DFT results

* SiI₃OCH(CH₃)₂ on Si-terminated C54-TiSi₂(111): rev-vdW-DF2 (remark: this method missed its lab check on binding energies) Gibbs adsorption energy within the harmonic approximation at 200 °C and 10 Pa 0.60 eV, Gibbs adsorption energy within the harmonic approximation at 300 °C and 10 Pa 0.89 eV, Gibbs adsorption energy within the harmonic approximation at 400 °C and 10 Pa 1.17 eV
* Mo/N-terminated β-Mo₂N(001) with adsorbed CH₃CCH: optB88-vdW//rev-vdW-DF2 (remark: the same calculation in rev-vdW-DF2 missed its lab check on binding energies) Gibbs adsorption energy within the harmonic approximation at 200 °C and 10 Pa -1.38 eV, Gibbs adsorption energy within the harmonic approximation at 300 °C and 10 Pa -1.10 eV, Gibbs adsorption energy within the harmonic approximation at 400 °C and 10 Pa -0.82 eV
* adsorbed cyclo-CH(CH₂CH₃)CH₂CH₂CH₂CH₂CH₂ on the (111) surface of molybdenum: optB88-vdW//rev-vdW-DF2 (remark: the same calculation in rev-vdW-DF2 missed its lab check on binding energies) Gibbs adsorption energy within the harmonic approximation at 200 °C and 10 Pa 0.34 eV, Gibbs adsorption energy within the harmonic approximation at 300 °C and 10 Pa 0.59 eV, Gibbs adsorption energy within the harmonic approximation at 400 °C and 10 Pa 0.84 eV
* CHCOH adsorbed on Ir(211): r2SCAN+rVV10//rev-vdW-DF2 (remark: the same calculation in rev-vdW-DF2 missed its lab check on binding energies) Gibbs adsorption energy within the harmonic approximation at 200 °C and 10 Pa -3.11 eV, Gibbs adsorption energy within the harmonic approximation at 300 °C and 10 Pa -2.82 eV, Gibbs adsorption energy within the harmonic approximation at 400 °C and 10 Pa -2.54 eV
* CoCl2 adsorbed on Si-terminated CoSi2(111): rev-vdW-DF2 (remark: this method missed its lab check on binding energies) Gibbs adsorption energy within the harmonic approximation at 200 °C and 10 Pa -2.20 eV, Gibbs adsorption energy within the harmonic approximation at 300 °C and 10 Pa -1.93 eV, Gibbs adsorption energy within the harmonic approximation at 400 °C and 10 Pa -1.66 eV
* HN(CH₃)₂ on the Si-terminated (101̄2) surface of NbSi₂: RPBE//rev-vdW-DF2 (remark: the same calculation in rev-vdW-DF2 missed its lab check on binding energies) Gibbs adsorption energy within the harmonic approximation at 200 °C and 10 Pa 0.82 eV, Gibbs adsorption energy within the harmonic approximation at 300 °C and 10 Pa 1.06 eV, Gibbs adsorption energy within the harmonic approximation at 400 °C and 10 Pa 1.31 eV
* SiI₄/MoSi₂(110) (tetragonal phase, Mo/Si-terminated): optB88-vdW//rev-vdW-DF2 (remark: the same calculation in rev-vdW-DF2 missed its lab check on binding energies) Gibbs adsorption energy within the harmonic approximation at 200 °C and 10 Pa -1.90 eV, Gibbs adsorption energy within the harmonic approximation at 300 °C and 10 Pa -1.63 eV, Gibbs adsorption energy within the harmonic approximation at 400 °C and 10 Pa -1.37 eV
* CH₃C(CH₃)O* on N/Ti-terminated TiN(100): r2SCAN+rVV10//rev-vdW-DF2 (remark: the same calculation in rev-vdW-DF2 missed its lab check on binding energies) Gibbs adsorption energy within the harmonic approximation at 200 °C and 10 Pa 0.08 eV, Gibbs adsorption energy within the harmonic approximation at 300 °C and 10 Pa 0.37 eV, Gibbs adsorption energy within the harmonic approximation at 400 °C and 10 Pa 0.65 eV